DFT results

formula  space group  method  result
BaYAuSi3  Fmmm  r²SCAN  (ρλ)_max (worst transport axis) 41.3 ×10⁻¹⁶ Ω m²
Fe₅B₂As  I4/mcm, No. 140  r²SCAN  (ρλ)_max (worst transport axis) 34.8 ×10⁻¹⁶ Ω m²
YTa₂Pd₉  P4/mmm, No. 123  r²SCAN  (ρλ)_max (worst transport axis) 36.9 ×10⁻¹⁶ Ω m²; current spin polarisation P 21 %
Y2InSn  Amm2  r²SCAN  (ρλ)_max (worst transport axis) 47.3 ×10⁻¹⁶ Ω m²
Ca₃Ag₂Al  P4/mmm, No. 123  r²SCAN  (ρλ)_max (worst transport axis) 19.4 ×10⁻¹⁶ Ω m²
NaCu₄F₈  C2/m, No. 12  r²SCAN+U  (ρλ)_max (worst transport axis) 550 ×10⁻¹⁶ Ω m²; current spin polarisation P -100 %
Y₆Ni₂In  Immm, No. 71  r²SCAN  (ρλ)_max (worst transport axis) 46.8 ×10⁻¹⁶ Ω m²
Co2RhPd  P4/mmm  r²SCAN  (ρλ)_max (worst transport axis) 11.0 ×10⁻¹⁶ Ω m²; current spin polarisation P 38 %
LaPt₄In₄  P6₃/mmc, No. 194  r²SCAN  (ρλ)_max (worst transport axis) 36.6 ×10⁻¹⁶ Ω m²
La₄Zn₇Ge₆  C2/m, No. 12  r²SCAN  (ρλ)_max (worst transport axis) 51.3 ×10⁻¹⁶ Ω m²
Y3Pd2Ga4  C2/m  r²SCAN  (ρλ)_max (worst transport axis) 27.1 ×10⁻¹⁶ Ω m²
Ni4IrSn  C2/m  r²SCAN  (ρλ)_max (worst transport axis) 18.4 ×10⁻¹⁶ Ω m²
Y₃Sc₂Rh₃  Cmcm, No. 63  r²SCAN  (ρλ)_max (worst transport axis) 46.1 ×10⁻¹⁶ Ω m²
CsHg₂  Imma, No. 74  r²SCAN  (ρλ)_max (worst transport axis) 35.8 ×10⁻¹⁶ Ω m²
PdPt₃Ga  Cmcm, No. 63  r²SCAN  (ρλ)_max (worst transport axis) 19.1 ×10⁻¹⁶ Ω m²
Sc₅NiZn₄  P4/mmm, No. 123  r²SCAN  (ρλ)_max (worst transport axis) 13.6 ×10⁻¹⁶ Ω m²
SrAu2Ge2  I4/mmm  r²SCAN  (ρλ)_max (worst transport axis) 16.7 ×10⁻¹⁶ Ω m²
Zr₂CuZn₂  C2/m, No. 12  r²SCAN  (ρλ)_max (worst transport axis) 22.0 ×10⁻¹⁶ Ω m²; current spin polarisation P 8 %
TiPdSi  Pnma  r²SCAN  (ρλ)_max (worst transport axis) 123 ×10⁻¹⁶ Ω m²
Mg₂Pd₃Pt₃  Pmmm, No. 47  r²SCAN  (ρλ)_max (worst transport axis) 7.86 ×10⁻¹⁶ Ω m²
Cu₂Si₂AsP₃  C2, No. 5  r²SCAN  (ρλ)_max (worst transport axis) 19.2 ×10⁻¹⁶ Ω m²
W10Si3B3  Fmm2  r²SCAN  (ρλ)_max (worst transport axis) 14.7 ×10⁻¹⁶ Ω m²
Zr₃RhAl₃  Cmcm, No. 63  r²SCAN  (ρλ)_max (worst transport axis) 33.6 ×10⁻¹⁶ Ω m²
Y₂ZnSn  P2₁/m, No. 11  r²SCAN  (ρλ)_max (worst transport axis) 29.8 ×10⁻¹⁶ Ω m²; current spin polarisation P 23 %
MoPt2-type VPt₂  Immm, No. 71  r²SCAN  (ρλ)_max (worst transport axis) 22.2 ×10⁻¹⁶ Ω m²
YHf₂N₃  P3̄m1, No. 164  r²SCAN  (ρλ)_max (worst transport axis) 10.7 ×10⁻¹⁶ Ω m²
Sc₂Pt₄GaAl  P3̄m1, No. 164  r²SCAN  (ρλ)_max (worst transport axis) 17.8 ×10⁻¹⁶ Ω m²
HfVCAs  P-3m1  r²SCAN  (ρλ)_max (worst transport axis) 23.7 ×10⁻¹⁶ Ω m²
MgIn₁₄Bi  Amm2, No. 38  r²SCAN  (ρλ)_max (worst transport axis) 17.4 ×10⁻¹⁶ Ω m²
Rh₅Ga₂Sb  Pbam, No. 55  r²SCAN  (ρλ)_max (worst transport axis) 23.5 ×10⁻¹⁶ Ω m²; current spin polarisation P 2 %
Sc₃Co₇Al₂  R3̄m, No. 166  r²SCAN  (ρλ)_max (worst transport axis) 28.7 ×10⁻¹⁶ Ω m²
Mg₂PtGe  P6₃/mmc, No. 194  r²SCAN  (ρλ)_max (worst transport axis) 66.7 ×10⁻¹⁶ Ω m²